Relaxed structures from a DFT study of a C vacancy near the interface of SiO2 on 4H-SiC(1-100)

They can include metastable forms and reference structures, such as a clean host or a free molecule. Learned potentials proposed many of the starting structures, and made any amorphous part.

A periodic cell (C79H4O69Si112, charge -3, net moment 1 μB), relaxed in r2SCAN:
264
Lattice="12.3112 0 0 0 10.0772 0 -0.1149 0.7693 25.09" pbc="T T T"
Si 7.637 5.162 0.193
Si 4.546 5.274 0.171
C 7.773 7.067 0.207
C 1.505 7.182 0.239
C 4.621 7.19 0.15
H 3.052 10.031 0.173
Si 1.494 5.29 0.315
Si 10.762 5.141 0.353
C 10.755 7.033 0.373
C 6.086 4.573 1.04
Si 6.11 2.688 1.141
Si 3.042 2.78 1.124
C 9.164 4.537 1.116
Si 3.072 7.762 1.142
Si 6.177 7.769 1.069
Si -0.003 2.647 1.159
Si 9.197 2.692 1.227
C 0.006 4.533 1.159
C 3.054 4.675 1.169
Si 9.227 7.754 1.211
Si 12.293 7.758 1.196
C 3.059 9.629 1.195
C 9.205 9.648 1.179
C 12.248 9.636 1.191
C 6.181 9.652 1.16
Si 4.606 0.202 2.035
C 1.544 2.085 2.017
C 4.565 2.1 2
Si 1.514 0.193 2.051
Si 7.679 0.186 2.104
Si 10.736 0.183 2.109
C 7.644 2.082 2.059
C 10.756 2.076 2.059
Si 3.064 5.247 2.948
Si 6.127 5.212 2.885
Si 9.193 5.205 2.926
C -0.011 7.098 2.939
C 3.071 7.137 2.913
C 6.163 7.113 2.853
C 9.221 7.104 2.947
Si -0.012 5.195 2.953
Si 1.523 2.71 3.819
Si 4.585 2.71 3.811
Si 7.668 2.705 3.836
Si 10.752 2.701 3.839
C 1.538 4.596 3.816
C 4.601 4.6 3.803
C 7.652 4.591 3.79
C 10.743 4.587 3.792
Si 1.527 7.745 3.836
Si 7.681 7.729 3.833
Si 4.618 7.75 3.797
C 1.513 9.634 3.816
C 4.609 9.64 3.804
C 7.68 9.617 3.846
Si 10.761 7.725 3.858
C 10.749 9.614 3.85
Si -0.022 0.189 4.735
Si 3.057 0.186 4.71
Si 6.139 0.186 4.722
C -0.014 2.08 4.69
C 3.055 2.082 4.695
C 6.125 2.079 4.69
C 9.207 2.068 4.699
Si 9.219 0.176 4.754
Si 1.513 5.222 5.617
Si 4.607 5.226 5.603
Si 7.695 5.217 5.611
Si 10.749 5.211 5.607
C 1.53 7.118 5.597
C 4.614 7.125 5.572
C 7.683 7.11 5.593
C 10.763 7.107 5.609
C -0.013 4.593 6.439
C 9.22 4.582 6.443
Si 3.042 2.712 6.484
Si 6.145 2.706 6.477
Si 9.234 2.715 6.501
Si 12.266 2.718 6.492
C 3.065 4.599 6.489
C 6.14 4.591 6.469
Si -0.013 7.741 6.52
Si 3.066 7.743 6.489
Si 6.155 7.741 6.486
Si 9.228 7.711 6.536
C -0.019 9.629 6.489
C 3.055 9.635 6.477
C 6.142 9.632 6.482
C 9.223 9.613 6.506
C 4.595 2.08 7.324
C 1.498 2.089 7.353
C 7.678 2.08 7.359
C 10.755 2.069 7.361
Si 1.504 10.272 7.381
Si 4.599 10.264 7.36
Si 7.693 10.261 7.386
Si 10.759 10.283 7.404
C 6.16 7.115 8.246
Si 3.034 5.229 8.291
Si 6.172 5.221 8.258
Si 12.094 5.206 8.289
C -0.011 7.149 8.275
C 3.074 7.126 8.267
C 9.246 7.084 8.287
Si 9.497 5.032 8.367
Si 1.448 2.733 9.132
Si 4.592 2.716 9.084
Si 7.684 2.728 9.143
Si 10.634 2.995 9.147
C 1.47 4.611 9.138
C 7.684 4.599 9.121
Si 4.635 7.732 9.137
Si 7.721 7.722 9.144
Si 1.51 7.756 9.139
C 4.601 9.619 9.123
C 7.69 9.62 9.148
C 4.614 4.601 9.16
Si 10.747 7.74 9.188
C 1.502 9.65 9.158
C 10.76 9.647 9.178
C 3.044 2.064 9.904
C 6.102 2.07 9.955
Si 3.055 10.246 10
Si 6.143 10.267 9.99
Si 9.225 10.295 10.05
C -0.033 2.141 10.109
C 9.165 2.068 10.058
Si -0.041 10.326 10.073
Si 1.459 5.241 10.899
Si 7.688 5.23 10.858
C 1.52 7.137 10.926
C 4.669 7.116 10.928
C 7.694 7.135 10.947
Si 4.654 5.218 10.974
Si 10.69 5.206 10.972
C 10.725 7.164 11.011
Si 3.026 2.711 11.599
Si 6.074 2.681 11.702
C 3.029 4.598 11.742
Si 9.213 2.725 11.798
Si 3.107 7.699 11.761
Si -0.037 7.773 11.804
Si 6.187 7.799 11.817
C 3.074 9.574 11.791
C 6.142 9.675 11.765
C 9.226 9.69 11.848
Si -0.021 2.78 11.903
C 6.202 4.553 11.867
C 9.125 4.6 11.874
Si 9.205 7.811 11.87
C -0.02 9.641 11.88
C -0.025 4.663 11.96
C 1.608 2.058 12.644
C 4.513 2.094 12.585
C 7.598 2.123 12.647
Si 4.593 10.281 12.638
C 10.739 2.1 12.719
Si 1.561 10.241 12.66
Si 7.659 10.338 12.662
Si 10.762 10.309 12.769
O 3.28 6.933 13.231
O 8.643 4.938 13.27
O -0.035 7.132 13.328
Si 2.978 5.339 13.44
Si 7.108 4.431 13.537
O 6.383 7.492 13.464
O 8.989 7.563 13.522
Si 0.098 5.524 13.596
H 10.677 2.491 13.743
O 7.243 2.815 13.913
O 2.125 2.516 13.964
H 4.621 9.831 14.05
Si 3.765 2.779 14.105
O 1.571 5.271 14.235
O 1.712 9.739 14.215
O 7.611 9.722 14.191
O 3.989 4.406 14.337
Si 7.663 8.092 14.31
O 10.818 9.851 14.37
O 11.393 5.131 14.812
O 6.567 5.097 14.889
O 4.206 2.096 15.493
Si 1.746 9.017 15.638
O 2.785 7.763 15.744
O 7.646 7.814 15.924
Si 11.178 9.425 15.877
O 0.23 8.538 15.98
Si 11.323 4.707 16.351
Si 6.077 5.163 16.4
O 11.008 3.117 16.458
O 5.064 6.429 16.508
O 9.958 8.682 16.617
O 2.259 10.11 16.75
O 11.493 0.623 16.82
Si 3.969 7.548 16.833
Si 4.171 2.855 16.91
O 5.451 3.806 17.033
O 2.924 3.874 17.082
O 10.108 5.464 17.093
O 4.607 9.046 17.119
O 0.419 4.948 17.168
Si 8.498 8.354 17.217
O 7.397 5.271 17.29
Si 11.679 2.049 17.464
O 0.917 2.436 17.732
Si 3.558 10.171 17.719
Si 1.512 3.942 17.834
O 4.133 1.595 17.945
Si 8.783 5.546 18.008
O 7.773 9.645 17.956
O 3.219 7.128 18.22
O 8.66 7.156 18.345
O 11.012 2.165 18.932
O 8.892 4.377 19.157
O 3.159 9.618 19.2
O 1.811 4.344 19.374
Si 8.019 10.207 19.488
Si 3.322 8.038 19.555
O 9.593 9.803 19.619
O 7.889 1.793 19.778
O 4.813 7.797 20.128
Si 8.556 3.26 20.315
O 11.7 8.171 20.35
Si 11.274 2.176 20.529
O 2.089 7.616 20.487
O 7.014 9.323 20.466
Si 10.673 9.386 20.745
Si 1.21 4.351 20.873
O 11.538 0.656 21.037
O 0.195 3.097 21.011
O 9.898 2.8 21.107
O 0.389 5.748 21.059
Si 0.614 7.356 21.083
Si 6.104 8.074 21.06
O 6.923 6.677 21.22
O 7.772 4.187 21.43
O 2.442 4.151 21.936
O 9.676 8.985 21.94
Si 7.797 5.659 22.157
O 9.238 6.441 22.317
O 5.482 8.341 22.517
O 0.62 7.909 22.582
Si 9.376 7.896 23.07
O 2.943 8.968 23.111
Si 2.755 4.516 23.492
Si 4.481 8.927 23.626
O 4.109 5.426 23.733
O 7.317 5.481 23.701
Si 1.416 8.794 23.663
O 0.774 10.307 23.679
O 4.983 10.491 23.73
O 7.657 0.893 23.857
O 10.502 0.868 23.887
O 1.472 5.436 23.889
O 7.996 8.233 23.891
H 10.7 5.512 24.024
O 10.653 8.125 24.039
Si 11.99 1.036 24.576
Si 6.184 1.111 24.567
Si 9.08 1.2 24.613
O 2.872 3.264 24.552
O 5.967 2.722 24.74
O -0.082 2.655 24.755
O 9.086 2.824 24.805

A periodic cell (C79H4O69Si112, charge -2), relaxed in r2SCAN:
264
Lattice="12.3112 0 0 0 10.0772 0 -0.1149 0.7693 25.09" pbc="T T T"
Si 7.611 5.155 0.189
Si 4.516 5.268 0.182
C 7.751 7.06 0.206
C 1.481 7.168 0.241
C 4.594 7.181 0.157
H 3.024 10.014 0.179
Si 1.469 5.277 0.32
Si 10.743 5.129 0.353
C 10.736 7.022 0.376
C 6.059 4.565 1.043
Si 6.084 2.68 1.137
Si 3.018 2.769 1.132
C 9.141 4.527 1.112
Si 3.044 7.748 1.148
Si 6.151 7.762 1.062
Si 12.289 2.634 1.16
Si 9.177 2.683 1.22
C 12.294 4.52 1.169
C 3.023 4.664 1.188
Si 9.206 7.745 1.205
Si 12.273 7.744 1.199
C 3.034 9.616 1.203
C 6.156 9.645 1.158
C 9.184 9.639 1.176
C 12.227 9.622 1.194
Si 4.582 0.192 2.033
C 1.522 2.071 2.028
C 4.543 2.09 2.005
Si 1.491 0.178 2.057
Si 7.655 0.179 2.091
Si 10.716 0.171 2.103
C 7.622 2.074 2.053
C 10.735 2.064 2.058
C 6.131 7.107 2.85
Si 6.087 5.206 2.874
Si 9.166 5.197 2.912
C 3.038 7.122 2.927
C 9.194 7.094 2.944
C 12.275 7.084 2.946
Si 3.022 5.234 2.969
Si 12.271 5.181 2.958
Si 1.499 2.692 3.826
Si 4.557 2.7 3.81
Si 7.641 2.7 3.821
Si 10.738 2.689 3.83
C 4.566 4.59 3.811
C 7.615 4.584 3.768
C 10.711 4.574 3.788
Si 4.587 7.739 3.797
Si 7.651 7.726 3.814
C 1.492 9.612 3.827
C 4.585 9.63 3.807
C 7.657 9.615 3.838
C 10.726 9.602 3.849
C 1.492 4.581 3.856
Si 1.495 7.722 3.854
Si 10.736 7.712 3.853
Si 3.034 0.17 4.713
Si 6.116 0.181 4.712
Si 9.196 0.177 4.731
Si 12.27 0.157 4.739
C 3.033 2.066 4.704
C 6.105 2.074 4.685
C 9.188 2.07 4.69
C 12.276 2.05 4.693
Si 4.556 5.217 5.606
Si 7.632 5.217 5.561
Si 10.725 5.193 5.594
C 1.487 7.092 5.628
C 4.579 7.115 5.579
C 7.646 7.11 5.577
C 10.725 7.092 5.609
Si 1.438 5.194 5.679
C 9.155 4.587 6.395
Si 3.021 2.694 6.49
Si 6.12 2.706 6.462
Si 9.211 2.705 6.474
Si 12.258 2.701 6.478
C 3.02 4.58 6.512
C 6.102 4.592 6.46
C 12.203 4.556 6.512
Si 3.031 7.722 6.501
Si 6.123 7.742 6.475
Si 9.188 7.747 6.486
C 3.036 9.616 6.485
C 6.125 9.632 6.478
C 9.197 9.626 6.484
C 12.274 9.585 6.502
Si 12.248 7.677 6.563
C 10.743 2.023 7.333
C 4.585 2.074 7.326
C 7.666 2.088 7.338
C 1.482 2.063 7.368
Si 1.487 10.242 7.39
Si 10.746 10.242 7.384
Si 4.581 10.257 7.358
Si 7.673 10.274 7.367
Si 6.152 5.236 8.235
Si 9.33 5.295 8.16
C 6.14 7.13 8.244
Si 2.982 5.205 8.312
C 3.041 7.103 8.282
C 12.208 7.061 8.338
C 9.183 7.19 8.252
Si 11.746 4.979 8.567
Si 4.612 2.716 9.081
Si 7.722 2.751 9.101
Si 10.915 2.767 9.092
C 7.736 4.631 9.065
Si 4.61 7.729 9.139
Si 7.678 7.785 9.142
C 4.605 9.618 9.123
C 7.694 9.676 9.145
Si 1.495 2.707 9.15
C 1.432 4.564 9.203
C 4.616 4.604 9.164
Si 1.461 7.69 9.162
Si 10.724 7.762 9.205
C 1.504 9.598 9.163
C 10.764 9.654 9.18
C 3.083 2.041 9.915
C 6.15 2.1 9.943
C 9.281 2.165 9.976
Si 3.062 10.222 10.005
Si 6.144 10.293 9.983
Si 9.254 10.336 10.029
C 0.045 2.049 10.146
Si -0.005 10.261 10.097
Si 7.723 5.266 10.812
Si 1.493 5.222 10.937
C 4.68 7.127 10.93
C 7.706 7.167 10.934
Si 4.678 5.232 10.976
Si 10.85 5.311 10.985
C 1.528 7.121 10.959
C 10.727 7.214 11.051
Si 3.066 2.713 11.605
Si 6.11 2.709 11.692
C 9.199 4.606 11.738
Si 9.27 2.74 11.754
C 3.076 4.599 11.768
C 6.262 4.58 11.832
Si 3.121 7.699 11.777
Si -0.012 7.779 11.846
Si 6.193 7.824 11.816
C 3.093 9.575 11.8
C 6.16 9.701 11.754
C 9.236 9.741 11.832
Si 0.021 2.771 11.935
Si 9.2 7.858 11.881
C 0.003 9.636 11.91
C 0.021 4.658 12.024
C 4.558 2.108 12.583
C 7.653 2.157 12.601
Si 4.615 10.294 12.639
C 1.649 2.062 12.657
C 10.764 2.112 12.718
Si 1.59 10.241 12.683
Si 7.673 10.373 12.656
Si 10.78 10.321 12.783
O 8.754 5.002 13.134
O 3.319 6.94 13.243
O -0.017 7.124 13.359
Si 7.216 4.49 13.483
Si 3.029 5.346 13.467
O 6.385 7.533 13.46
O 8.978 7.622 13.524
H 10.675 2.515 13.736
Si 0.146 5.524 13.657
O 7.372 2.88 13.862
O 2.167 2.535 13.962
H 4.649 9.842 14.048
Si 3.811 2.789 14.11
O 1.738 9.745 14.23
O 7.607 9.774 14.185
O 4.053 4.413 14.348
O 1.628 5.283 14.272
Si 7.652 8.144 14.323
O 10.823 9.857 14.374
O 6.685 5.148 14.84
O 11.432 5.143 14.859
O 4.238 2.081 15.484
O 2.802 7.762 15.748
Si 1.769 9.021 15.658
O 7.644 7.859 15.927
Si 11.191 9.431 15.887
O 0.246 8.548 15.982
Si 6.134 5.176 16.345
Si 11.364 4.717 16.401
O 5.096 6.425 16.448
O 11.035 3.131 16.484
O 9.965 8.694 16.621
O 11.513 0.635 16.812
Si 4.005 7.539 16.818
O 2.298 10.115 16.756
Si 4.228 2.849 16.901
O 5.51 3.806 16.951
O 2.977 3.858 17.098
O 10.158 5.485 17.142
O 4.646 9.037 17.096
O 0.473 4.946 17.193
O 7.443 5.283 17.249
Si 8.503 8.375 17.23
Si 11.707 2.051 17.478
O 0.949 2.427 17.733
Si 3.61 10.166 17.712
Si 1.561 3.926 17.849
O 4.205 1.586 17.931
Si 8.803 5.558 18.019
O 7.775 9.661 17.966
O 3.273 7.114 18.212
O 8.66 7.169 18.347
O 11.037 2.154 18.941
O 8.882 4.385 19.164
O 3.207 9.611 19.188
O 1.853 4.317 19.39
Si 3.344 8.03 19.547
Si 8.017 10.215 19.502
O 9.591 9.808 19.628
O 7.887 1.799 19.786
O 4.82 7.783 20.147
Si 8.557 3.262 20.321
O 11.698 8.17 20.342
Si 11.28 2.171 20.54
O 2.087 7.626 20.456
O 7.012 9.327 20.478
Si 10.673 9.381 20.749
Si 1.22 4.34 20.875
O 0.201 3.092 21.018
O 0.403 5.742 21.037
O 11.534 0.651 21.054
O 9.903 2.804 21.105
Si 0.617 7.351 21.063
Si 6.109 8.075 21.074
O 6.935 6.681 21.23
O 7.769 4.181 21.438
O 2.441 4.14 21.949
O 9.675 8.968 21.941
Si 7.793 5.651 22.164
O 9.238 6.423 22.34
O 5.482 8.334 22.534
O 0.617 7.89 22.57
Si 9.374 7.885 23.073
O 2.926 8.951 23.112
Si 2.736 4.502 23.502
Si 4.461 8.916 23.626
O 7.294 5.472 23.703
Si 1.397 8.777 23.658
O 0.756 10.29 23.682
O 4.954 10.483 23.733
O 4.083 5.418 23.751
O 7.633 0.885 23.857
O 10.484 0.856 23.888
O 1.447 5.416 23.9
O 7.993 8.229 23.896
H 10.691 5.494 24.028
O 10.651 8.117 24.045
Si 11.973 1.021 24.573
Si 6.158 1.105 24.561
Si 9.059 1.19 24.606
O 2.853 3.251 24.565
O 5.942 2.715 24.739
O -0.097 2.64 24.76
O 9.067 2.814 24.802

A periodic cell (C79H4O69Si112, charge -2), relaxed in r2SCAN:
264
Lattice="12.3112 0 0 0 10.0772 0 -0.1149 0.7693 25.09" pbc="T T T"
Si 7.65 5.156 0.192
Si 4.564 5.266 0.171
C 7.785 7.061 0.21
C 1.52 7.177 0.24
C 4.637 7.182 0.152
H 3.07 10.023 0.171
Si 10.774 5.135 0.348
Si 1.51 5.286 0.311
C 10.766 7.027 0.371
Si 6.126 2.681 1.143
Si 3.057 2.774 1.117
C 9.178 4.53 1.119
C 6.105 4.566 1.052
Si 3.088 7.755 1.138
Si 6.192 7.761 1.071
Si 0.01 2.643 1.154
Si 9.209 2.686 1.226
C 0.02 4.528 1.157
C 3.071 4.669 1.169
Si 9.239 7.747 1.21
Si -0.005 7.752 1.189
C 3.074 9.623 1.194
C 6.195 9.644 1.163
C 9.217 9.642 1.179
C 12.26 9.63 1.189
Si 1.528 0.188 2.042
Si 4.62 0.195 2.032
C 1.558 2.079 2.014
C 4.579 2.094 2.001
Si 7.692 0.177 2.104
Si 10.748 0.176 2.103
C 7.658 2.075 2.066
C 10.769 2.07 2.059
Si 0.003 5.19 2.943
Si 3.087 5.241 2.943
Si 6.152 5.205 2.897
Si 9.21 5.197 2.924
C 0.003 7.093 2.937
C 3.089 7.131 2.913
C 6.181 7.104 2.861
C 9.235 7.095 2.949
Si 1.54 2.704 3.808
Si 4.601 2.703 3.808
Si 7.683 2.695 3.838
Si 10.761 2.694 3.832
C 1.556 4.59 3.808
C 4.622 4.593 3.81
C 7.682 4.582 3.816
C 10.76 4.58 3.79
Si 1.544 7.741 3.824
Si 4.636 7.743 3.796
Si 7.698 7.714 3.841
C 1.528 9.63 3.811
C 4.622 9.633 3.806
C 10.761 9.607 3.849
Si 10.774 7.717 3.852
C 7.692 9.604 3.851
Si -0.009 0.184 4.719
Si 3.071 0.181 4.702
Si 6.152 0.176 4.722
C -0.003 2.077 4.685
C 3.068 2.077 4.692
C 6.139 2.07 4.695
C 9.221 2.053 4.703
Si 9.228 0.159 4.751
Si 1.544 5.22 5.592
Si 4.636 5.22 5.605
Si 10.76 5.198 5.598
C 1.547 7.116 5.592
C 4.632 7.118 5.577
C 7.706 7.094 5.609
C 10.78 7.098 5.608
Si 7.743 5.198 5.653
C 0.015 4.592 6.418
Si -0.028 2.71 6.47
Si 3.059 2.709 6.473
Si 6.158 2.696 6.478
Si 9.238 2.708 6.489
C 3.084 4.598 6.487
C 6.167 4.579 6.484
C 9.283 4.561 6.505
Si 3.083 7.741 6.482
Si 6.173 7.728 6.492
Si 0.002 7.751 6.493
C -0.005 9.63 6.477
C 3.065 9.632 6.475
C 6.153 9.62 6.487
C 9.23 9.591 6.51
Si 9.251 7.681 6.551
C 10.764 2.032 7.342
C 1.506 2.09 7.342
C 4.603 2.076 7.325
C 7.689 2.067 7.366
Si 7.701 10.248 7.388
Si 10.765 10.249 7.385
Si 1.516 10.275 7.369
Si 4.609 10.258 7.358
Si 12.157 5.298 8.187
Si 3.043 5.236 8.278
Si 6.214 5.207 8.268
C 3.08 7.131 8.268
C 6.177 7.104 8.257
C 9.285 7.071 8.32
C 0.005 7.191 8.263
Si 9.727 4.99 8.597
Si 1.442 2.742 9.107
Si 4.589 2.716 9.081
Si 7.666 2.718 9.149
Si 10.598 2.775 9.101
C 1.428 4.625 9.116
Si 4.645 7.729 9.141
Si 1.524 7.779 9.138
C 4.599 9.618 9.124
C 4.621 4.602 9.164
C 7.733 4.574 9.159
Si 7.737 7.702 9.159
Si 10.752 7.771 9.194
C 7.687 9.605 9.154
C 1.501 9.67 9.154
C 10.759 9.662 9.178
C 3.025 2.076 9.897
C 6.09 2.063 9.963
Si 3.056 10.255 9.998
Si 6.137 10.259 9.995
C 9.143 2.039 10.072
C 12.232 2.177 10.067
Si 9.207 10.269 10.062
Si 12.264 10.33 10.064
Si 7.658 5.229 10.881
Si 1.427 5.265 10.88
C 4.656 7.123 10.934
C 1.503 7.158 10.919
Si 4.634 5.226 10.977
Si 10.573 5.326 11.014
C 7.682 7.137 10.963
C 10.71 7.227 11.03
Si 3.007 2.727 11.591
Si 6.048 2.686 11.708
C 2.994 4.612 11.719
Si 9.185 2.728 11.817
Si 3.093 7.713 11.761
Si -0.041 7.807 11.81
Si 6.172 7.803 11.831
C 3.06 9.589 11.79
C 6.127 9.679 11.773
Si 12.252 2.805 11.884
C 6.17 4.558 11.883
C 9.079 4.613 11.918
C 12.213 4.693 11.889
Si 9.178 7.837 11.891
C -0.028 9.674 11.875
C 9.207 9.705 11.863
C 1.578 2.083 12.624
C 4.484 2.105 12.583
Si 4.576 10.292 12.643
C 7.57 2.127 12.656
C 10.719 2.116 12.718
Si 1.55 10.262 12.666
Si 7.636 10.342 12.678
Si 10.748 10.325 12.778
O 3.245 6.942 13.226
O 8.616 4.917 13.301
O -0.057 7.148 13.323
Si 2.944 5.348 13.422
O 6.367 7.494 13.473
O 8.972 7.563 13.533
Si 7.068 4.428 13.561
Si 0.044 5.535 13.569
H 10.674 2.511 13.742
O 2.088 2.54 13.941
O 7.208 2.81 13.919
Si 3.731 2.793 14.105
H 4.605 9.844 14.054
O 1.519 5.252 14.176
O 7.594 9.722 14.2
O 1.699 9.761 14.215
O 3.953 4.422 14.318
Si 7.644 8.092 14.329
O 10.808 9.862 14.367
O 11.353 5.121 14.782
O 6.541 5.098 14.907
O 4.168 2.112 15.489
Si 1.732 9.029 15.642
O 2.771 7.774 15.736
O 7.629 7.812 15.936
Si 11.164 9.43 15.88
O 0.214 8.542 15.963
Si 11.293 4.705 16.333
O 10.988 3.114 16.443
Si 6.052 5.173 16.423
O 5.043 6.442 16.508
O 9.942 8.682 16.604
O 11.48 0.626 16.818
Si 3.95 7.562 16.835
O 2.236 10.117 16.756
Si 4.14 2.868 16.913
O 5.425 3.811 17.035
O 2.899 3.897 17.066
O 0.392 4.958 17.14
O 10.074 5.462 17.063
O 4.587 9.062 17.113
Si 8.49 8.355 17.227
O 7.368 5.282 17.313
Si 11.664 2.055 17.46
O 0.901 2.45 17.714
Si 3.537 10.18 17.727
Si 1.486 3.96 17.822
O 4.102 1.609 17.944
Si 8.769 5.546 18.011
O 7.769 9.648 17.959
O 3.201 7.143 18.22
O 8.662 7.157 18.349
O 11.007 2.172 18.93
O 8.893 4.376 19.154
O 3.15 9.624 19.207
O 1.786 4.361 19.361
Si 8.018 10.209 19.492
Si 3.317 8.044 19.561
O 9.592 9.799 19.617
O 7.891 1.794 19.779
O 4.811 7.801 20.125
Si 8.558 3.259 20.316
O 11.699 8.171 20.356
Si 11.275 2.178 20.528
O 2.089 7.616 20.496
O 7.014 9.322 20.467
Si 10.673 9.387 20.745
Si 1.207 4.353 20.869
O 11.538 0.657 21.033
O 0.199 3.095 21.009
O 9.901 2.803 21.108
O 0.386 5.748 21.069
Si 0.612 7.355 21.088
Si 6.106 8.072 21.055
O 6.926 6.675 21.217
O 7.774 4.187 21.43
O 2.449 4.154 21.927
O 9.677 8.99 21.944
Si 7.799 5.658 22.155
O 9.24 6.441 22.32
O 5.491 8.334 22.516
O 0.622 7.906 22.589
Si 9.379 7.897 23.068
O 2.955 8.959 23.114
Si 2.77 4.511 23.482
Si 4.493 8.92 23.624
O 4.126 5.415 23.735
O 7.323 5.479 23.703
Si 1.427 8.79 23.661
O 0.79 10.304 23.681
O 4.992 10.484 23.735
O 7.668 0.887 23.857
O 10.514 0.863 23.887
O 1.489 5.432 23.889
O 8.001 8.233 23.898
H 10.709 5.502 24.021
O 10.657 8.123 24.04
O 2.884 3.259 24.548
Si 12.002 1.032 24.57
Si 6.196 1.105 24.566
Si 9.091 1.194 24.609
O 5.982 2.715 24.745
O -0.071 2.651 24.754
O 9.096 2.817 24.807
